DFT results

[r2SCAN+rVV10] hydroxylated monoclinic HfO2(-111), with 2.3 terminal OH and 2.3 bridging OH per nm², (cyclopentadienyl)tris(dimethylamido)hafnium adsorbed, 1.31 nm² cell: shortest nitrogen–hafnium distance, from the molecule to the surface = 2.44 Å, shortest nitrogen–hydrogen distance, from the molecule to the surface = 2.27 Å, maximum adsorption-induced Hf–N bond stretching in the molecule = 9 %, net molecular charge in the adsorbed state (Bader partitioning) = 0.10 e
[transition-state theory on optB88-vdW//r2SCAN+rVV10] Si0.5Ge0.5(100), with OH on each dimer's Si and H on its Ge, on alternate sides of the row, reaction O-H* + MoCl5 → O-MoCl4* + HCl at a full inhibitor layer of (dimethylamino)trimethylsilane (bound by SiMe3(NMe2) + H* → SiC3H9* + C2H7N; 3.3 per nm²), less one molecule per cell,, 1.22 nm² cell, gas at 10 Pa (remark: not checked against measurements; an electron may have moved between the precursor and the surface; one random arrangement of the alloy; with estimated vibrations): Arrhenius activation energy Ea with the adsorbed state as initial state, T = 400 °C = 0.86 eV, log10 of the first-order rate constant for reaction of the adsorbed species, in s⁻¹, at 400 °C = 5.2, log10 of the reverse rate constant in s⁻¹ at 400 °C = 6.7, log10 γ (γ = reaction probability per collision) at 400 °C = -2.5
[transition-state theory on optB88-vdW//r2SCAN+rVV10] TiN(111), with a full layer of O in the places of the next N, and H on one O in three, carrying the product of Ru(chd)(CO)3 → Ru(chd)(CO)2* + CO, reaction Ru(chd)(CO)2* + H2 → RuH(CO)2(chd·H)* (and then RuC8H10O2 leaves to the gas), 10 Pa gas pressure, 0.93 nm² cell (remark: not checked against measurements; a higher saddle may lie on the way; an unconfirmed saddle; from a constrained structure, not a true saddle): log10 of the first-order rate constant for reaction of the adsorbed species, in s⁻¹, at 250 °C = 6.7
[rev-vdW-DF2//r2SCAN+rVV10] bare W(110) slab, reaction Hf(NMe2)4 → C8H23HfN4* + H* (by C-H scission; Hf(NMe2)4 = tetrakis(dimethylamido)hafnium) at a full inhibitor layer of dichlorodimethylsilane (bound by SiMe2Cl2 → SiC2H6* + 2 Cl*; 2.0 per nm²), lateral cell area: 1.48 nm² (remark: not checked against measurements; the inhibitors move aside, over an unknown barrier): transition-state energy relative to the separated reactants = -0.10 eV, reaction barrier from the adsorbed state = 0.54 eV, ΔE‡ shift of the TS level by the inhibitor (inhibited − uninhibited, best site on each) = 2.94 eV, adsorbed-product state energy with respect to the isolated reactants = -0.67 eV
[transition-state theory on r2SCAN+rVV10] bare TaN(100) (cubic, distorted), reaction Hf(NMe2)4 → Hf(NMe2)3* + NMe2* (Hf(NMe2)4 = tetrakis(dimethylamido)hafnium) at a full inhibitor layer of (dimethylamino)trimethylsilane (bound by SiMe3(NMe2) → SiC5H14N* + ½ H2; 1.9 per nm²), 10 Pa gas pressure, 1.54 nm² cell (remark: not checked against measurements; from a constrained structure, not a true saddle; its electronic state is in doubt; the ideal slab's distortion is peculiar to this cell; the top is only an upper limit; the top may be a constrained point on the way into the layer; the top of the way in, as none of the reaction's own was located; with estimated vibrations): log10 of the frequency factor for reaction of the adsorbed molecule in s⁻¹ at 250 °C = 6.6, log10 of the first-order rate constant for reaction of the adsorbed species, in s⁻¹, at 250 °C = 2.9
[transition-state theory on rev-vdW-DF2//r2SCAN+rVV10] bare Cu(111), reaction [C8H17O3P]H* + Hf(NMe2)4 → [C8H17O3P]Hf(NMe2)3* + HNMe2 (Hf(NMe2)4 = tetrakis(dimethylamido)hafnium) at a full inhibitor layer of octylphosphonic acid (bound by OctPO3H2 → PC8H18O3* + ½ H2; 5.4 per nm²), less one molecule per cell,, 1.48 nm² cell, gas at 10 Pa (remark: not checked against measurements; from a constrained structure, not a true saddle; the final products' energy is unknown; the reference layer relaxed to a lower form; with estimated vibrations): log10 of the net rate per site in s⁻¹ at 150 °C, ignoring competing reactions = -56.4, log10 of the net rate per site in s⁻¹ at 250 °C, ignoring competing reactions = -46.7, log10 of the net rate per site in s⁻¹ at 350 °C, ignoring competing reactions = -40.0
[r2SCAN+rVV10] OH-terminated amorphous Al2O3 (7.2 OH nm⁻²), bis(acetylacetonato)dioxomolybdenum adsorbed on a full inhibitor layer of bis(dimethylamino)dimethylsilane (bound by SiMe2(NMe2)2 + H* → SiC4H12N* + C2H7N; 1.8 per nm²), lateral cell area: 1.11 nm² (remark: crowded by its periodic images; one patch of a glass that a learned potential made; the slab has a lower form): shortest oxygen–hydrogen distance, from the molecule to the surface = 2.15 Å, precursor Mo height relative to the top of the undisturbed layer (highest heavy atom) = 1.2 Å, net molecular charge in the adsorbed state (Bader partitioning) = -0.03 e
[transition-state theory on optB88-vdW//r2SCAN+rVV10] a-Si3N4 slab terminated by NH2 (4.3 nm⁻²) and NH (4.3 nm⁻²), reaction Ru(tmm)(CO)3 → Ru(tmm)(CO)2* + CO (Ru(tmm)(CO)3 = tricarbonyl(trimethylenemethane)ruthenium) at a full inhibitor layer of octylphosphonic acid (bound by OctPO3H2 + NH2* → PC8H18O3* + NH3; 4.3 per nm²), less one molecule per cell,, 10 Pa gas pressure, 1.16 nm² cell (remark: not checked against measurements; a lower path may exist; a structure isn't fully relaxed; energies may be too low, as the slab itself rearranged; from a constrained structure, not a true saddle; its edge-sharing tetrahedra may be unusually reactive; one patch of a glass that a learned potential made; the final products' energy is unknown; the reference layer relaxed to a lower form; the slab has a lower form; with estimated vibrations): log10 of the net rate per site in s⁻¹ at 150 °C, ignoring competing reactions = -72.9, log10 of the net rate per site in s⁻¹ at 250 °C, ignoring competing reactions = -59.0, log10 of the net rate per site in s⁻¹ at 350 °C, ignoring competing reactions = -49.5
[optB88-vdW//r2SCAN+rVV10] bare Ru(0001) slab, tris(tert-butoxy)(hydroxy)silane adsorbed on a full inhibitor layer of (dimethylamino)trimethylsilane (bound by SiMe3(NMe2) → SiC5H14N* + ½ H2; 1.9 per nm²), less one molecule per cell,, lateral cell area: 1.57 nm² (remark: not checked against measurements): molecular ΔE_ads (negative for binding) = -1.43 eV
[transition-state theory on r2SCAN+rVV10 (no better than guessing on published processes)] Si0.5Ge0.5(100)-(2×1), with one H on each dimer atom versus amorphous SiO2 with 4.1 OH per nm², initial uptake of Si3H8 with no inhibitor, precursor at 10 Pa (remark: this method missed its lab check on sticking probabilities; first steps on ideal surfaces, not a film's selectivity; one patch of a glass that a learned potential made; the slab has a lower form; this approach missed its lab check on selectivity): uptake-rate ratio, H-terminated SiGe over SiO2, as log10, at 400 °C = -3.6, uptake-rate ratio, H-terminated SiGe over SiO2, as log10, at 500 °C = -3.0, uptake-rate ratio, H-terminated SiGe over SiO2, as log10, at 600 °C = -2.5
[rev-vdW-DF2//r2SCAN+rVV10] Si(100)-(2×1), with one H on each dimer atom, carrying the product of Mo(MeCp)(CO)2(NO) → Mo(MeCp)(CO)(NO)* + CO, H2 adsorbed, lateral cell area: 1.18 nm² (remark: not checked against measurements): molecular ΔE_ads (negative for binding) = -0.07 eV
[transition-state theory on HSE06-D3(BJ)//r2SCAN+rVV10] methylated a-SiO2 slab modeling SiOCH, bearing 2.8 Si-CH3 groups and 1.4 OH groups per nm², reaction Mo(PhEt)2 → Mo(PhEt)* + PhEt (Mo(PhEt)2 = bis(ethylbenzene)molybdenum), 10 Pa gas pressure, 1.45 nm² cell (remark: r2SCAN+rVV10 missed its lab check on sticking probabilities; a higher saddle may lie on the way; a lower path may exist; an approximate top, which may be no true saddle; one patch of a glass that a learned potential made; the saddle covers only part of the step; the saddle may be that of another motion; the slab may have a lower form): Arrhenius activation energy Ea with the adsorbed state as initial state, T = 250 °C = 2.30 eV, log10 of the reverse rate constant in s⁻¹ at 250 °C = 12.5, log10 γ (γ = reaction probability per collision) at 250 °C = -20.1
[r2SCAN+rVV10] amorphous TiO2 with 4.1 OH per nm², carrying the product of O-H* + RuCp2 → O-Ru(C5H5)* + CpH, reaction Ru(C5H5)* + H2 → RuH(C5H5)* + H* (with that H on an atom that held the fragment), 1.46 nm² cell (remark: not checked against measurements; a lower path may exist; includes a rearrangement of the surface; one patch of a glass that a learned potential made): reaction barrier from the adsorbed state = 1.08 eV
[transition-state theory on HSE06-D3(BJ)//r2SCAN+rVV10] a-Si2N2O surface with 1.7 NH2 nm⁻², 3.4 OH nm⁻² and 3.4 NH nm⁻², reaction N-H* + MoCl5 → N-MoCl4* + HCl, 10 Pa gas pressure, 1.18 nm² cell (remark: r2SCAN+rVV10 missed its lab check on sticking probabilities; its edge-sharing tetrahedra may be unusually reactive; one patch of a glass that a learned potential made; the slab has a lower form; with estimated vibrations): log10 γ (γ = reaction probability per collision) at 250 °C = -0.1
[transition-state theory on optB88-vdW//r2SCAN+rVV10] bare Ir(111) slab, MoF6 adsorbed, lateral cell area: 1.02 nm² (remark: not checked against measurements; the adsorbed molecule has a nearly broken bond): log10 of the molecular desorption rate constant in s⁻¹ at 150 °C = 12.6
[r2SCAN+rVV10] bare Co(0001) slab, MoO2Cl2 adsorbed on a full inhibitor layer of trimethoxy(propyl)silane (bound by Si(nPr)(OMe)3 → SiC6H15O3* + ½ H2; 1.4 per nm²), lateral cell area: 1.47 nm²: shortest oxygen–cobalt distance, from the molecule to the surface = 1.98 Å, shortest molybdenum–cobalt distance, from the molecule to the surface = 2.37 Å, precursor Mo height relative to the top of the undisturbed layer (highest heavy atom) = -2.7 Å, net molecular charge in the adsorbed state (Bader partitioning) = -1.43 e